First-principles data

Calculations on antifluorite Mg$_2$C (+3% biaxial strain in the (001) plane) with DFT (r2SCAN) yield an E$_{strain}$ of 20.77 meV per atom and an average in-plane stress (σ$_{xx}$ + σ$_{yy}$)/2 (tensile > 0) of 7.825 GPa. Calculations on Ge1 O4 Sn1 (Pmmm, no. 47) (+4.5% uniaxial strain along [100]) with rigid-ion Morse (force field) yield an E$_{strain}$ of 23.22 meV per atom and a uniaxial normal stress (compression negative) of 15.02 GPa. Calculations on tetragonal rutile SnO$_2$ (+2% biaxial strain in the (100) plane) with rigid-ion Morse (force field) yield an E$_{strain}$ of 9.349 meV per atom and an average in-plane stress (σ$_{xx}$ + σ$_{yy}$)/2 (tensile > 0) of 6.158 GPa. Calculations on Hf3 N4 (C2/m, no. 12) (-2.25% biaxial strain in the (001) plane, other dimensions held) with vdW-DF2 yield an E$_{strain}$ of 20.29 meV per atom and an average in-plane stress (σ$_{xx}$ + σ$_{yy}$)/2 (tensile > 0) of -10.81 GPa. Calculations on half-Heusler TiIrSb (+1.2% uniaxial strain along [110]) with DFT-PBEsol yield an E$_{strain}$ of 1.461 meV per atom and a uniaxial normal stress (compression negative) of 2.203 GPa. With MACE-MPA-0 (machine-learned potential), we obtain for Mo2 Si3 Ti1 (Amm2, no. 38) (+1.5% uniaxial strain along [010], other dimensions held) an E$_{strain}$ of 4.281 meV per atom and a uniaxial normal stress (compression negative) of 6.358 GPa. With PET-MAD-S 1.6 (machine-learned potential), we obtain for Ge2 Si1 (P$\bar{3}$m1, no. 164) (+1.5% biaxial strain in the (0001) plane, other dimensions held) an E$_{strain}$ of 5.331 meV per atom and an average in-plane stress (σ$_{xx}$ + σ$_{yy}$)/2 (tensile > 0) of 2.511 GPa. Calculations on Pt3RhCu2Al6 (I4mm) (+2% biaxial strain in the (001) plane) with r2SCAN+D3(BJ) (remark: doubtful) yield an E$_{strain}$ of 6.570 meV per atom. With DFT-PBEsol, we obtain for H3 Li1 Mg1 (R3c, no. 161) (+2.25% shear strain between [11-20] and [1-100]) an E$_{strain}$ of 0.472 meV per atom and a shear stress σ$_s$ of 0.728 GPa. With SevenNet-l3i5 (machine-learned potential), we obtain for Li1 P1 Zn1 (F$\bar{4}$3m, no. 216) (-3% biaxial strain in the (111) plane) an E$_{strain}$ of 14.04 meV per atom and an average in-plane stress (σ$_{xx}$ + σ$_{yy}$)/2 (tensile > 0) of -4.976 GPa. With DFT-PBEsol, we obtain for H1 O1 Se1 Y1 (P2$_1$/m, no. 11) (-3% biaxial strain in the (001) plane) an E$_{strain}$ of 12.65 meV per atom and an average in-plane stress (σ$_{xx}$ + σ$_{yy}$)/2 (tensile > 0) of -4.213 GPa. With DFT (r2SCAN), we obtain for Ge9 Si7 (P3m1, no. 156) (+2.4% uniaxial strain along [0001]) an E$_{strain}$ of 7.237 meV per atom and a uniaxial normal stress (compression negative) of 4.423 GPa. Calculations on SbS2 (C2/m) (+0.5% biaxial strain in the (001) plane) with optB86b-vdW yield an E$_{strain}$ of 0.279 meV per atom and an average in-plane stress (σ$_{xx}$ + σ$_{yy}$)/2 (tensile > 0) of 0.435 GPa. With CHGNet 0.3.0 (machine-learned potential), we obtain for As1 Bi1 Lu2 (R$\bar{3}$m, no. 166) (-1.2% biaxial strain in the (0001) plane) (remark: doubtful: it relaxed to a cell whose proportions differ from the given one's by over 8%) an E$_{strain}$ of 0.791 meV per atom and an average in-plane stress (σ$_{xx}$ + σ$_{yy}$)/2 (tensile > 0) of -0.373 GPa. With r2SCAN+D3(BJ), we obtain for 3R-MoSe2 (R3m) (+1.5% uniaxial strain along [1-100]) an E$_{strain}$ of 2.382 meV per atom and a uniaxial normal stress (compression negative) of 2.470 GPa. Calculations on Br1 Cs3 F2 (P$\bar{3}$m1, no. 164) (-3% biaxial strain in the (10-10) plane) with DFT-PBEsol yield an E$_{strain}$ of 5.097 meV per atom and an average in-plane stress (σ$_{xx}$ + σ$_{yy}$)/2 (tensile > 0) of -0.873 GPa. With PET-OMAD-S (machine-learned potential), we obtain for Lu1 Mo5 (P4/mmm, no. 123) (+0.5% uniaxial strain along [100]) an E$_{strain}$ of 0.328 meV per atom and a uniaxial normal stress (compression negative) of 1.243 GPa. With GFN1-xTB (tight binding), we obtain for α-Ga2O3 (R-3c) (-1.2% biaxial strain in the (10-10) plane) an E$_{strain}$ of 1.838 meV per atom and an average in-plane stress (σ$_{xx}$ + σ$_{yy}$)/2 (tensile > 0) of -2.413 GPa. With DFT (LDA), we obtain for PbSn4SeTe4 (I4mm) (+3% biaxial strain in the (100) plane, other dimensions held) an E$_{strain}$ of 14.19 meV per atom and an average in-plane stress (σ$_{xx}$ + σ$_{yy}$)/2 (tensile > 0) of 2.331 GPa. Calculations on Au1 Cl2 Cs4 H1 (P2/m, no. 10) (+0.5% uniaxial strain along [010]) with PET-MAD-S 1.6 (machine-learned potential) yield an E$_{strain}$ of 0.042 meV per atom and a uniaxial normal stress (compression negative) of 0.064 GPa. With PET-OMat-S (machine-learned potential), we obtain for In1 O2 V1 (R$\bar{3}$m, no. 166) (+3% shear strain between [0001] and [1-100]) an E$_{strain}$ of 1.301 meV per atom and a shear stress σ$_s$ of 0.953 GPa. Calculations on Mg1 O2 Zn1 (Pmn2$_1$, no. 31) (-0.8% biaxial strain in the (001) plane) with DFT (LDA) yield an E$_{strain}$ of 0.666 meV per atom and an average in-plane stress (σ$_{xx}$ + σ$_{yy}$)/2 (tensile > 0) of -1.027 GPa. Calculations on Zn3S2Se (I-4m2) (-0.5% biaxial strain in the (100) plane) with DFT (r2SCAN) yield an E$_{strain}$ of 0.512 meV per atom and an average in-plane stress (σ$_{xx}$ + σ$_{yy}$)/2 (tensile > 0) of -0.681 GPa. With Tersoff (force field), we obtain for O1 Zn1 (+1.5% shear strain between [1-100] and [11-20]) an E$_{strain}$ of 0.392 meV per atom and a shear stress σ$_s$ of 0.704 GPa. With DFT-PBEsol, we obtain for Bi1 Li2 Rb4 Sb1 (Amm2, no. 38) (-1.5% uniaxial strain along [001]) an E$_{strain}$ of 0.465 meV per atom and a uniaxial normal stress (compression negative) of -0.253 GPa. Calculations on Ba1 C2 Fe2 (I4/mmm, no. 139) (-1.5% biaxial strain in the (001) plane) with MACE-MPA-0 (machine-learned potential) yield an E$_{strain}$ of 5.867 meV per atom and an average in-plane stress (σ$_{xx}$ + σ$_{yy}$)/2 (tensile > 0) of -4.362 GPa. Calculations on B1 Mg3 N3 (P4/mmm, no. 123) (-1.2% uniaxial strain along [001]) with MS0 yield an E$_{strain}$ of 1.473 meV per atom and a uniaxial normal stress (compression negative) of -3.373 GPa. Calculations on Ca3 Mg1 O4 (Cmmm, no. 65) (-0.8% uniaxial strain along [001]) with rigid-ion Morse (force field) yield an E$_{strain}$ of 0.364 meV per atom and a uniaxial normal stress (compression negative) of -1.157 GPa. With BEEF-vdW, we obtain for Ag1 Cu1 Sb1 (F$\bar{4}$3m, no. 216) (-3% biaxial strain in the (001) plane) (remark: doubtful) an E$_{strain}$ of 7.719 meV per atom. Calculations on LiSc2TaO6 (R3) (+0.75% biaxial strain in the (0001) plane) with DFT-PBEsol yield an E$_{strain}$ of 1.247 meV per atom and an average in-plane stress (σ$_{xx}$ + σ$_{yy}$)/2 (tensile > 0) of 2.319 GPa. Calculations on CaPtAs2O8 (C2/m) (+2% biaxial strain in the (001) plane, other dimensions held) with DFT (r2SCAN) yield an E$_{strain}$ of 6.053 meV per atom and an average in-plane stress (σ$_{xx}$ + σ$_{yy}$)/2 (tensile > 0) of 3.634 GPa. Calculations on C2 Ge1 Si1 (P$\bar{6}$m2, no. 187) (+1.5% uniaxial strain along [1-100]) with rev-vdW-DF2 yield an E$_{strain}$ of 4.348 meV per atom and a uniaxial normal stress (compression negative) of 6.207 GPa.